With DFT-r2SCAN, we obtain for Pm2Hf2O7 pyrochlore an electron effective mass of 0.70 electron masses.
Calculations on Na2C3O2 in C2/c with DFT-r2SCAN yield an electron effective mass of 2.70 electron masses.